{"compound": "pristine Cu(111)", "system": "one impact of a neutral 25 eV Xe atom, θ_i = 0° from the normal, aim point 0.1 Å off the topmost Cu, impact parameter b = 0.10 Å (top Cu) and 1.36 Å (Cu, 2.1 Å deep), T_slab = 0 K, depth = 0 at the topmost host atom, positive downward", "method": "r2SCAN molecular dynamics", "remark": "one trajectory, not a mean", "E_kin,proj(t = 64.8 fs) [eV]": 1.92, "E_kin,proj(t = 105 fs) [eV]": 0.24, "E_kin,proj(t = 236.6 fs) [eV]": 0.95, "E_kin,proj(t = 356.1 fs) [eV]": 2.08, "E_kin,proj(t = 430.3 fs) [eV]": 2.08, "E_kin,proj(t = 538 fs) [eV]": 1.92}
{"compound": "initially bare Si(100), with buckled dimers (p(2×2)), after adding 13.5 F per nm²", "system": "one impact of a neutral 50 eV Ar atom, incident along the normal, on a line that passes 1.99 Å from F 0.9 Å above the top and 1.23 Å from F 0.2 Å below the top, slab at 0 K, depths below the host's highest atom, negative above it", "method": "r2SCAN molecular dynamics", "remark": "one trajectory, not a mean", "E_kin,proj(t = 22.5 fs) [eV]": 35.96, "E_kin,proj(t = 27.5 fs) [eV]": 32.84, "E_kin,proj(t = 83.5 fs) [eV]": 4.54, "E_kin,proj(t = 226.3 fs) [eV]": 1.57, "E_kin,proj(t = 445.3 fs) [eV]": 0.19, "E_kin,proj(t = 697.3 fs) [eV]": 0.32}
{"compound": "bare (100)-oriented TiN surface", "system": "one impact of a neutral 50 eV Ar atom, impinging along the normal, 0.1 Å from the highest Ti atom, its line 0.10 Å from an Ti 0.2 Å down and 0.10 Å from an N 2.2 Å down, 0 K slab, depth counted downward from the host's highest atom, negative above it", "method": "r2SCAN molecular dynamics", "remark": "one trajectory, not a mean", "E_kin,proj(t = 30.2 fs) [eV]": 1.97, "E_kin,proj(t = 46.9 fs) [eV]": 3.61, "E_kin,proj(t = 61.9 fs) [eV]": 3.97, "E_kin,proj(t = 75.8 fs) [eV]": 4.08, "E_kin,proj(t = 90.8 fs) [eV]": 4.07, "E_kin,proj(t = 106.1 fs) [eV]": 4.05}
{"compound": "clean monoclinic HfO2(-111) surface", "system": "one impact of a neutral 25 eV Ar atom, tilted 30° from normal incidence, impact parameter 1.97 Å relative to O 1.0 Å under the top and 0.48 Å relative to Hf 1.5 Å under the top, 0 K, depth referenced to the highest host atom (negative above)", "method": "r2SCAN molecular dynamics", "remark": "one trajectory, not a mean", "E_kin,proj(t = 1.2 fs) [eV]": 25.02, "E_kin,proj(t = 7.1 fs) [eV]": 25.03, "E_kin,proj(t = 13 fs) [eV]": 24.99, "E_kin,proj(t = 18.9 fs) [eV]": 24.78, "E_kin,proj(t = 24.9 fs) [eV]": 23.98, "E_kin,proj(t = 30.9 fs) [eV]": 19.84}
{"compound": "(2×1)-O phase on Mo(110), with half a monolayer of O in threefold hollow sites", "system": "one impact of a neutral 25 eV Ar atom, incident along the normal, on a line that passes 0.97 Å from Mo 0.1 Å below the top and 1.70 Å from Mo at the top, slab at 0 K, depths below the host's highest atom, negative above it", "method": "r2SCAN molecular dynamics", "remark": "one trajectory, not a mean", "E_kin,proj(t = 38 fs) [eV]": 3.54, "E_kin,proj(t = 53.2 fs) [eV]": 5.69, "E_kin,proj(t = 65.1 fs) [eV]": 6.87, "E_kin,proj(t = 76.2 fs) [eV]": 7.35, "E_kin,proj(t = 97.8 fs) [eV]": 7.48, "E_kin,proj(t = 108.6 fs) [eV]": 7.47}
{"compound": "free sheet of graphene", "system": "one impact of a neutral 25 eV Cl atom, incident along the normal, on a line that passes 1.10 Å from C at the top and 1.11 Å from C at the top, slab at 0 K, depths below the host's highest atom, negative above it", "method": "r2SCAN molecular dynamics", "remark": "one trajectory, not a mean", "E_kin,proj(t = 0.8 fs) [eV]": 26.13, "E_kin,proj(t = 6 fs) [eV]": 26.01, "E_kin,proj(t = 11.3 fs) [eV]": 24.23, "E_kin,proj(t = 17.7 fs) [eV]": 16.42, "E_kin,proj(t = 23.3 fs) [eV]": 7.31, "E_kin,proj(t = 26.9 fs) [eV]": 3.22}